DFT-HSE06 predicts that Li on Zn's site next to Na on Zn's site in wurtzite ZnO in P63mc (charge -1, spin 1/2, about C1 symmetry, nucleus: Zn with 4 O at 1.95 to 1.99 Å, 1.99 Å from the atom with the most spin) (remark: the isotropic part lacks core polarization) has a principal component of A(⁶⁷Zn) with the smallest absolute value of -16.3 MHz, a ⁶⁷Zn principal hyperfine coupling constant (intermediate in magnitude) of -18.0 MHz and a ⁶⁷Zn principal hyperfine coupling constant (largest in magnitude) of -22.6 MHz.